hydroxylated α-Al2O3(0001), with 15.3 bridging OH per nm², surface O atom (bonded to 2 Al, and to Al of the adsorbate; accepting an H bond from O; level with the adsorbate-free surface's top heavy atom) beside the adsorbed product of the step O-H* + AlMe3 → O-AlMe2* + CH4, coverage 0.73 per nm²
functional: r2SCAN+rVV10
remark: the product may have lower forms
shortest O–Al bond length: 1.79 Å
distance from O to its farthest bonded Al neighbor: 1.89 Å
O–Al(ads) bond length: 1.79 Å
length of the hydrogen bond accepted from oxygen, measured between H and the acceptor: 2.16 Å

amorphous TiO₂ surface with an OH density of 4.1 nm⁻², reaction O-H* + HfCl4 → O-HfCl3* + HCl at a full inhibitor layer of pyridine (bound by pyridine + H* → C5H6N*; 1.4 per nm²), less one molecule per cell,, 1.46 nm² supercell, gas pressure 10 Pa
functional: transition-state theory on optB88-vdW//r2SCAN+rVV10
remark: not checked against measurements; one patch of a glass that a learned potential made; with estimated vibrations
Arrhenius activation energy of the reaction from the adsorbed state at 250 °C: 1.36 eV
log10 of the surface reaction rate constant relative to the adsorbed state, k in s⁻¹, T = 250 °C: 0.0
log10 k_r (reverse reaction, k_r in s⁻¹) at 250 °C: 10.1
Arrhenius activation energy for desorption of the gaseous product at 250 °C: 0.37 eV
log10[k_des(product) (s⁻¹)] at 250 °C: 12.2
log10 of the fraction of impinging molecules that react at 250 °C: 0.0

O vacancy near the interface of HfO₂/SiO₂ on the (110) surface of Si, 0.3 Å into the amorphous SiO2 from interface 1, the upper (110) face of Si against SiO2, total charge 0, reaction: Si-Si + H2 → Si-H + H-Si
functional: r2SCAN+rVV10
remark: one path at one site in one model; not checked against measurements
E_IS − E(site⁰) − E(H₂, gas): -0.09 eV
apparent activation energy relative to the separated neutral site and gas-phase H₂: 1.09 eV
final-state energy relative to the isolated neutral site and gas-phase H₂: -1.22 eV

MoSi₂ (space group I4/mmm), Zn diffusion via vacancies, Si-site substitutional–vacancy pair, vacancy also on the Si site
functional: RPBE on r2SCAN geometries
remark: not checked against measurements; activation energies built on it missed their lab check
activation energy for migration within the (001) plane: 0.48 eV
upper bound on the barrier to 3D long-range migration, E_m: 1.27 eV
E_saddle,max (solute hops) − E_min (solute–vacancy pair): 0.33 eV

hydroxylated β-Ga2O3(010), with 5.8 terminal OH and 5.8 bridging OH per nm², reaction O-H* + Si2Cl6 → O-Si(SiCl3)Cl2* + HCl (first ligand exchange; SiCl3 = trichlorosilyl), 1.37 nm² cell
functional: rev-vdW-DF2//r2SCAN+rVV10
remark: r2SCAN+rVV10 missed its lab check on barriers; a lower path may exist
activation barrier relative to the adsorbed state: 0.11 eV
transition-state energy relative to the separated reactants: -0.51 eV
reverse activation energy from the adsorbed products: 0.44 eV
overall kinetic barrier for reaction and desorption (largest cumulative climb between any state and a later one): 0.32 eV

bare ruthenium(0001), reaction HfI4 → HfI3* + I* at a full inhibitor layer of (dimethylamino)trimethylsilane (bound by SiMe3(NMe2) → SiC5H14N* + ½ H2; 1.9 per nm²), 1.57 nm² supercell, gas pressure 10 Pa
functional: transition-state theory on optB88-vdW//r2SCAN+rVV10
remark: not checked against measurements; from a constrained structure, not a true saddle; other bonds change too; the inhibitors move aside, over an unknown barrier; the top may be a constrained point on the way into the layer; with estimated vibrations
log10 k_r (reverse reaction, k_r in s⁻¹) at 250 °C: -10.5

gas-phase dissociative electron attachment e⁻ + MnMe(CO) → Mn(CO) + CH3⁻
functional: PBE0-D3(BJ)//ωB97X-D3(BJ)
remark: not checked against measurements; a structure keeps a stray imaginary mode; a ligand is only loosely held, with no true bond
0 K thermochemical threshold energy: 2.52 eV

aqueous cleavage of the Si-O bond of Si(OSi(OH)3)2F-OSi(OH)3 (a cluster model of SiO2) by H3PO4, with 3 extra explicit water molecules and 1 M etchant, via an associative route
functional: ωB97M-V/C-PCM//B3LYP-D4
remark: this method missed its lab check
activation free energy at 25 °C (largest rise from the reactants or any earlier minimum): 82.5 kJ mol⁻¹
per-bond log10 TST rate (rate in s⁻¹) for 1 M etchant at T = 25 °C: -1.7

ZnGaInO₄ (space group P2/m), Al replacing Zn paired with N replacing O, Ga and Zn ordered in rows, charge +1, spin 1/2, on the O site with 2 Ga and 2 Zn at a mean 2.03 Å, about Cs symmetry, nucleus: O with 2 Ga at 1.89 to 2.17 Å and 2 Zn at 1.96 to 1.99 Å, 2.81 Å from the atom with the most spin, mean of 2 alike
functional: DD-PBE0 on HSE06 geometries
remark: the sign means little, as η is near 1
eQV_zz/h at the ¹⁷O nucleus: 2.51 MHz

ionizing collision of an electron with a free TiH₂Cl₂ molecule producing TiH₂Cl + Cl⁺ + 2e
functional: r2SCAN-D4//ωB97X-D3(BJ)
remark: not checked against measurements
0 K thermochemical threshold energy: 17.64 eV

OH-terminated amorphous SiO₂ (4.1 OH nm⁻²), Si atom (in a molecule with no bond to the surface; bonded to N and 3 C) of intact adsorbed SiMe3(NMe2), θ = 0.69 nm⁻²
functional: HSE06 ΔSCF on r2SCAN+rVV10 geometries
remark: not checked against measurements; one small patch, and a learned potential made the glass; the surface is metastable, as it has a lower form
Si 2p3/2 BE shift relative to gas-phase TMSDMA (Si bonded to N and 3 C): 0.13 eV

amorphous In-Ga-Zn-O (In:Ga:Zn = 2:1:3), Ga atom (bonded to 4 O; 3.70 Å from the defect) at interstitial H (charge +1; as a hydroxyl; nearest metals Zn at 2.3 Å, Zn at 2.4 Å, Ga at 2.5 Å, In at 2.9 Å and In at 2.9 Å)
functional: LAK on r2SCAN geometries
remark: such values missed their lab check; a learned potential made the glass
⁷¹Ga quadrupolar coupling constant C_Q: 20.3 MHz